Compound	Symmetry	Case	Method	Remark	Result	measured
GaAs$_5$	Cc	at p = 6 GPa	LDA (VWN)	-	average DOS within approximately ±0.4 eV of the Fermi level 0.321 states/eV per atom	-
In$_5$GaN$_4$Sb$_2$	Pmm2	-	DFT (PBEsol)	-	average DOS within approximately ±0.4 eV of the Fermi level 0.166 states/eV per atom	-
USbBi	P4/nmm	+2.4% equibiaxial strain in (001)	DFT (PBEsol)	-	average DOS within approximately ±0.4 eV of the Fermi level 2.342 states/eV per atom; largest single-site spin moment (m$_{max}$) 2.050 Bohr magnetons; elastic strain energy 17.64 meV per atom; mean in-plane stress (negative in compression) 3.965 GPa	-
AgAuCu$_3$In	P$\bar{3}$m1	P$\bar{3}$m1 ordering, 100% unlike pairs	OFR2	-	average DOS within approximately ±0.4 eV of the Fermi level 0.301 states/eV per atom	-
IrNi6AgAl8	Cmmm	-	DFT (PBEsol)	-	average DOS within approximately ±0.4 eV of the Fermi level 0.395 states/eV per atom	-
Nb2Ti3S2Se8	P3m1	on the lattice of Nb2Sn3S2Se8	hybrid DFT (HSE06)	-	average DOS within approximately ±0.4 eV of the Fermi level 0.373 states/eV per atom	-
CuS (copper(II) sulphide)	P3m1	-	hybrid DFT (HSE06)	-	average DOS within approximately ±0.4 eV of the Fermi level 0.645 states/eV per atom	-
Hf$_4$MoGa	P4/mcc	in the unit cell of Hf$_4$FeGa	DFT (r2SCAN)	-	average DOS within approximately ±0.4 eV of the Fermi level 0.922 states/eV per atom	-
MnNi$_2$In$_3$	P4/mmm	at p = 1.5 GPa	DFT (r2SCAN)	-	average DOS within approximately ±0.4 eV of the Fermi level 0.473 states/eV per atom; largest single-site spin moment (m$_{max}$) 3.766 Bohr magnetons	-
Sc$_3$As$_2$S	P6$_3$/mmc	-	SCAN+rVV10	-	average DOS within approximately ±0.4 eV of the Fermi level 0.329 states/eV per atom	-
Re$_3$Pt$_{12}$Cu	P4/mmm	sheared by +4.5% between the [001] and [100] axes	DFT (r2SCAN)	-	average DOS within approximately ±0.4 eV of the Fermi level 1.102 states/eV per atom; elastic strain energy 11.86 meV per atom; shearing stress 5.698 GPa	-
Sc$_3$In$_3$Sb$_2$Te$_4$	P$\bar{1}$	-	DFT (r2SCAN)	-	average DOS within approximately ±0.4 eV of the Fermi level 0.262 states/eV per atom	-
hcp cobalt metal	-	++−− spin pattern	DFT (r2SCAN)	-	average DOS within approximately ±0.4 eV of the Fermi level 1.031 states/eV per atom; largest single-site spin moment (m$_{max}$) 1.818 Bohr magnetons; energy relative to the state initialized with parallel spins 174.8 meV per Co atom	Co (P63/mmc): ordered moment = 1.72 μB (for Co, 0 K, neutron diffraction)
TaHfC$_2$	C2/m	-	DFT (PBEsol)	-	average DOS within approximately ±0.4 eV of the Fermi level 0.272 states/eV per atom	-
Pt$_5$Ni	P4/mmm	magnetic moments reversed on every other (110) plane	DFT-LDA	-	average DOS within approximately ±0.4 eV of the Fermi level 1.566 states/eV per atom; largest single-site spin moment (m$_{max}$) 0.000 Bohr magnetons	-
LaFeIrSi$_2$	C2	-	DFT (r2SCAN)	-	average DOS within approximately ±0.4 eV of the Fermi level 0.480 states/eV per atom; energy relative to the I$\bar{4}$m2 ordering 0.733 meV per atom	-
Pd$_{12}$AuSn$_3$	P4/mmm	uniaxial [001] strain of +2%	SOGGA	-	average DOS within approximately ±0.4 eV of the Fermi level 0.736 states/eV per atom; elastic strain energy 1.847 meV per atom; applied uniaxial stress (σ > 0 for tension) 2.131 GPa	-
CaV$_2$S$_4$	Pnma	-	DFT (PBEsol)	doubtful: the average over energy may be far from the value at the Fermi level itself, and can even change the other way	average DOS within approximately ±0.4 eV of the Fermi level 0.643 states/eV per atom	-
Zr$_2$MoSn$_2$Se$_{10}$	P3m1	-	optB88-vdW	-	average DOS within approximately ±0.4 eV of the Fermi level 0.291 states/eV per atom	-
TiRu$_6$Ge$_6$	P6/mmm	in the unit cell of TiCo$_6$Ge$_6$	DFT (r2SCAN)	-	average DOS within approximately ±0.4 eV of the Fermi level 0.686 states/eV per atom; spin polarisation in the vicinity of the Fermi level -0.72 %; largest single-site spin moment (m$_{max}$) 0.775 Bohr magnetons	-
Ge7SiC8	R3m	at 1.5 GPa	DFT-LDA	-	average DOS within approximately ±0.4 eV of the Fermi level 0.152 states/eV per atom	-
WSn$_2$S$_4$Se$_2$	P$\bar{1}$	C2/m-type ordering	rVV10	-	average DOS within approximately ±0.4 eV of the Fermi level 0.441 states/eV per atom	-
MgPd4O8	R-3m	+2.4% shear strain between [11-20] and [1-100]	DFT-LDA	doubtful: the cells may differ in a second way, such as a distortion that only some of them made, so their differences needn't come from the stated change	average DOS within approximately ±0.4 eV of the Fermi level 0.519 states/eV per atom	-
ZrMoSn$_2$S$_8$	C2/m	-	AM05	-	average DOS within approximately ±0.4 eV of the Fermi level 0.463 states/eV per atom	-